Calculated properties

DFT-r2SCAN run on WMo2Si6 (space group C222, no. 21), +2% [100] uniaxial strain finished: min. optical phonon freq. at Γ (imag. as negative) = 175.4 cm⁻¹
PET-OMat-S (machine-learned potential) run on HfZr2N3 (space group I4/mmm) finished: min. optical phonon freq. at Γ (imag. as negative) = 134.3 cm⁻¹
SevenNet-l3i5 (machine-learned potential) run on Pb3ZrTi2O9 (space group P4/mmm) finished: min. optical phonon freq. at Γ (imag. as negative) = -238.8 cm⁻¹
DFT-PBE run on Sr2SbCl (space group P3m1, no. 156) finished: min. optical phonon freq. at Γ (imag. as negative) = 68.24 cm⁻¹
PET-MAD-S 1.6 (machine-learned potential) run on HfTiC (space group R3m, no. 160) finished: min. optical phonon freq. at Γ (imag. as negative) = 183.4 cm⁻¹
PET-OMat-S (machine-learned potential) run on MoS2 (molybdenum disulfide), 2D slab, +0.75% uniaxial strain along the shortest lattice vector finished: min. optical phonon freq. at Γ (imag. as negative) = 272.8 cm⁻¹
PET-OMat-S (machine-learned potential) run on FeCo2Ni (space group Pmmm, no. 47) finished: min. optical phonon freq. at Γ (imag. as negative) = 120.0 cm⁻¹
DFT-PBE run on rock-salt silver chloride, (110)-plane biaxial strain: +3%, cell clamped out of plane finished: min. optical phonon freq. at Γ (imag. as negative) = 49.32 cm⁻¹, mean clamped-ion dielectric constant = 4.771, static refractive index n(0) averaged over directions = 2.184; vs observed: unstrained AgCl (Fm-3m): electronic permittivity 4 (table mostly at 300 K); unstrained AgCl (halite structure, Fm-3m): refractive index 2.06 (at 589 nm)
DFT (LDA) run on 2H-WSe2 (space group P63/mmc), at 6 GPa finished: min. optical phonon freq. at Γ (imag. as negative) = 42.65 cm⁻¹
PET-OMAD-S (machine-learned potential) run on Sc3Ga2N5 (space group C2/m, no. 12) finished: min. optical phonon freq. at Γ (imag. as negative) = 108.3 cm⁻¹
PET-OMat-S (machine-learned potential) run on PdAl2Sn2 (space group P-3m1) finished: min. optical phonon freq. at Γ (imag. as negative) = 46.86 cm⁻¹
MACE-MPA-0 (machine-learned potential) run on FeB-type titanium monosilicide (space group Pnma, no. 62), +3% [010] uniaxial strain finished: min. optical phonon freq. at Γ (imag. as negative) = 143.7 cm⁻¹
PET-OMAD-S (machine-learned potential) run on Ba3Sc2S6 (space group I4/mmm, no. 139) finished: min. optical phonon freq. at Γ (imag. as negative) = 43.32 cm⁻¹
PET-MAD-S 1.6 (machine-learned potential) run on AlBN2 (space group R3m, no. 160), (0001) plane strained biaxially by +1% finished: min. optical phonon freq. at Γ (imag. as negative) = 320.2 cm⁻¹
SevenNet-l3i5 (machine-learned potential) run on Ba2ZrSnO6 (space group P4/mmm, no. 123) finished: min. optical phonon freq. at Γ (imag. as negative) = 79.42 cm⁻¹
PET-OMat-S (machine-learned potential) run on HgMg2SeTe2 (space group I-4m2, no. 119) finished: min. optical phonon freq. at Γ (imag. as negative) = 30.54 cm⁻¹
DFT-r2SCAN run on HfGeO4 (hafnium germanate) (space group Cmmm, no. 65) finished: min. optical phonon freq. at Γ (imag. as negative) = 141.2 cm⁻¹
PET-MAD-S 1.6 (machine-learned potential) run on Pb3CdS4 (space group R-3m, no. 166) finished: min. optical phonon freq. at Γ (imag. as negative) = 36.78 cm⁻¹
PET-MAD-S 1.6 (machine-learned potential) run on Sn3PtS8 (space group R-3m, no. 166) finished: min. optical phonon freq. at Γ (imag. as negative) = 71.76 cm⁻¹
PET-OMat-S (machine-learned potential) run on Si6GeSn5 (space group Cm, no. 8) finished: min. optical phonon freq. at Γ (imag. as negative) = 28.41 cm⁻¹
DFT-PBE run on Y3GaN4 (space group P3m1, no. 156), under an applied pressure of 4 GPa finished: min. optical phonon freq. at Γ (imag. as negative) = 96.27 cm⁻¹
DFT-PBEsol run on Tl3Br2I (space group P-6m2, no. 187), +0.5% [0001] uniaxial strain finished: min. optical phonon freq. at Γ (imag. as negative) = 28.71 cm⁻¹, mean clamped-ion dielectric constant = 5.624, static refractive index n(0) averaged over directions = 2.372
PET-MAD-S 1.6 (machine-learned potential) run on W2MoTiSi5 (space group Cm, no. 8) finished: min. optical phonon freq. at Γ (imag. as negative) = 131.8 cm⁻¹
DFT-PBEsol run on TiSiO4 (space group F-43m) finished: min. optical phonon freq. at Γ (imag. as negative) = 17.18 cm⁻¹, mean clamped-ion dielectric constant = 2.597, static refractive index n(0) averaged over directions = 1.612, optical birefringence (extraordinary minus ordinary) = 0.000
MACE-MPA-0 (machine-learned potential) run on SrZnHf2O6 (space group P4/mmm) finished: min. optical phonon freq. at Γ (imag. as negative) = -157.1 cm⁻¹
DFT-PBEsol run on ZrHfO4 (space group I-4m2, no. 119), (001) plane strained biaxially by +1.5% finished: min. optical phonon freq. at Γ (imag. as negative) = 128.4 cm⁻¹, mean clamped-ion dielectric constant = 4.325, static refractive index n(0) averaged over directions = 2.080, optical birefringence (extraordinary minus ordinary) = -0.031
DFT-PBEsol run on TiSi3O8 (space group Cmmm, no. 65), in the GeSi3O8 lattice finished: min. optical phonon freq. at Γ (imag. as negative) = 140.3 cm⁻¹, mean clamped-ion dielectric constant = 4.519
MACE-MPA-0 (machine-learned potential) run on GeBiSbSe4 (space group I-4m2, no. 119) finished: min. optical phonon freq. at Γ (imag. as negative) = -120.8 cm⁻¹
MACE-MPA-0 (machine-learned potential) run on Cu2GaInO4 (space group P-3m1, no. 164) finished: min. optical phonon freq. at Γ (imag. as negative) = 44.71 cm⁻¹
vdW-DF-C09 run on α-LiAlO2 (space group R-3m) finished: min. optical phonon freq. at Γ (imag. as negative) = 279.9 cm⁻¹
DFT-PBE run on beta-lithium aluminide (space group Fd-3m, no. 227), (111) plane strained biaxially by -2% finished: min. optical phonon freq. at Γ (imag. as negative) = 272.8 cm⁻¹
PET-OMat-S (machine-learned potential) run on RuRhCo (space group Imm2) finished: min. optical phonon freq. at Γ (imag. as negative) = 157.7 cm⁻¹